Simulation summary

PET-OMat-S (machine-learned potential) predicts that triclinic Pd13Sn2 (P-1) has a shear modulus (Hill average) of 40.34 GPa, a Young's modulus (Hill average) of 111.2 GPa, a Poisson's ratio (Hill average) of 0.379, a longitudinal speed of sound in a polycrystal of 4.273 km/s, a transverse speed of sound in a polycrystal of 1.889 km/s and an elastic Debye temperature of 252.6 K.
MACE-MPA-0 (machine-learned potential) predicts that orthorhombic TiV2Mn (Immm) has a shear modulus (Hill average) of 51.01 GPa, a Young's modulus (Hill average) of 139.1 GPa, a Poisson's ratio (Hill average) of 0.363, a longitudinal speed of sound in a polycrystal of 6.124 km/s, a transverse speed of sound in a polycrystal of 2.839 km/s and an elastic Debye temperature of 400.5 K.
PET-OMat-S (machine-learned potential) gives tetragonal Yb2PdPt5 (I4/mmm) a shear modulus (Hill average) of 69.30 GPa, a Young's modulus (Hill average) of 182.7 GPa, a highest zone-centre vibration of the computed cell of 170.6 cm⁻¹, an energy of mixing from YbPt3 and YbPd3 in the Pm-3m structure of -7.937 meV/atom, a Poisson's ratio (Hill average) of 0.318 and a longitudinal speed of sound in a polycrystal of 3.859 km/s.
PET-OMat-S (machine-learned potential) predicts that NiAuIn4 (P4/mmm) has a shear modulus (Hill average) of 26.81 GPa, a Young's modulus (Hill average) of 69.99 GPa, an elastic constant C11 of 95.03 GPa, an elastic constant C12 of 39.87 GPa, an elastic constant C13 of 44.71 GPa and an elastic constant C33 of 90.10 GPa.
SevenNet-0 (machine-learned potential) predicts that YbPd4Pt (Cmmm) has a shear modulus (Hill average) of 45.10 GPa, a Young's modulus (Hill average) of 121.4 GPa, a highest zone-centre vibration of the computed cell of 254.6 cm⁻¹, a Poisson's ratio (Hill average) of 0.346, a longitudinal speed of sound in a polycrystal of 3.984 km/s and a transverse speed of sound in a polycrystal of 1.934 km/s.
PET-OMAD-S (machine-learned potential) predicts that cubic Ba4TeSe3 (Im-3m) has a shear modulus (Hill average) of 19.66 GPa, a Young's modulus (Hill average) of 50.55 GPa, a highest zone-centre vibration of the computed cell of 123.0 cm⁻¹, a Poisson's ratio (Hill average) of 0.286, a longitudinal speed of sound in a polycrystal of 3.321 km/s and a transverse speed of sound in a polycrystal of 1.819 km/s.
SevenNet-l3i5 (machine-learned potential) predicts that monoclinic Co3Pt2Ni4 (C2/m) has a shear modulus (Hill average) of 86.54 GPa, a Young's modulus (Hill average) of 232.2 GPa, a Poisson's ratio (Hill average) of 0.342, a longitudinal speed of sound in a polycrystal of 5.404 km/s, a transverse speed of sound in a polycrystal of 2.649 km/s and an elastic Debye temperature of 386.9 K.
MACE-MPA-0 (machine-learned potential) predicts that monoclinic Mg2Hg2ZnCd3S8 (Pm) has a shear modulus (Hill average) of 16.18 GPa, a Young's modulus (Hill average) of 44.00 GPa, a highest zone-centre vibration of the computed cell of 327.7 cm⁻¹, an energy of mixing from MgHgZn2S4 and MgHgCd2S4 in the R3m structure of 1.543 meV/atom, a Poisson's ratio (Hill average) of 0.359 and a longitudinal speed of sound in a polycrystal of 3.993 km/s.
PET-OMat-S (machine-learned potential) predicts that tetragonal Ta8NiPt3 (P422) has a shear modulus (Hill average) of 91.91 GPa, a Young's modulus (Hill average) of 242.5 GPa, a highest zone-centre vibration of the computed cell of 290.5 cm⁻¹, an energy of mixing from Ta2Ni and Ta2Pt in the I4/mcm structure of 0.603 meV/atom, a Poisson's ratio (Hill average) of 0.319 and a longitudinal speed of sound in a polycrystal of 4.542 km/s.
DFT (PBEsol) predicts that tetragonal Cd3ZnTe4 (I-42m) has a shear modulus (Hill average) of 16.51 GPa, a Young's modulus (Hill average) of 44.06 GPa, an elastic constant C11 of 57.95 GPa, an elastic constant C12 of 37.45 GPa, an elastic constant C13 of 37.45 GPa and an elastic constant C33 of 57.70 GPa.
MACE-MPA-0 (machine-learned potential) gives rhombohedral Mg2Pb2SnS5 (R-3m) a shear modulus (Hill average) of 26.69 GPa, a Young's modulus (Hill average) of 69.10 GPa, an elastic constant C11 of 81.93 GPa, an elastic constant C12 of 37.11 GPa, an elastic constant C13 of 42.86 GPa and an elastic constant C33 of 98.34 GPa.
PET-OMat-S (machine-learned potential) predicts that orthorhombic Pd4Ni2Ge2Si (Amm2) has a shear modulus (Hill average) of 51.50 GPa, a Young's modulus (Hill average) of 139.8 GPa, a Poisson's ratio (Hill average) of 0.357, a longitudinal speed of sound in a polycrystal of 4.948 km/s, a transverse speed of sound in a polycrystal of 2.333 km/s and an elastic Debye temperature of 324.6 K.
PET-OMat-S+D3(BJ) (machine-learned potential) gives Mg2Ga2S2Se3 (P-3m1) a shear modulus (Hill average) of 21.61 GPa, a Young's modulus (Hill average) of 54.80 GPa, an elastic constant C11 of 96.22 GPa, an elastic constant C12 of 34.05 GPa, an elastic constant C13 of 15.23 GPa and an elastic constant C33 of 53.61 GPa.
PET-MAD-S 1.6 (machine-learned potential) gives tetragonal CsCuF3 (I4/mcm) a shear modulus (Hill average) of 20.84 GPa, a Young's modulus (Hill average) of 53.18 GPa, an elastic constant C11 of 58.43 GPa, an elastic constant C12 of 10.85 GPa, an elastic constant C13 of 31.64 GPa and an elastic constant C33 of 135.4 GPa.
MACE-MPA-0 (machine-learned potential) predicts that cubic BaNiSb (P2_13) has a shear modulus (Hill average) of 14.88 GPa, a Young's modulus (Hill average) of 40.45 GPa, an elastic constant C11 of 64.97 GPa, an elastic constant C12 of 39.46 GPa, an elastic constant C44 of 16.49 GPa and a Poisson's ratio (Hill average) of 0.359.
GFN1-xTB (tight binding) gives monoclinic Al3Ga3NP3As2 (Pm) a shear modulus (Hill average) of 34.62 GPa, a Young's modulus (Hill average) of 88.88 GPa, a highest zone-centre vibration of the computed cell of 437.5 cm⁻¹, an energy of mixing from Ga6NP3As2 and Al6NP3As2 in the Pm structure of -40.71 meV/atom, a Poisson's ratio (Hill average) of 0.284 and a Vickers hardness (empirical estimate) of 5.227 GPa.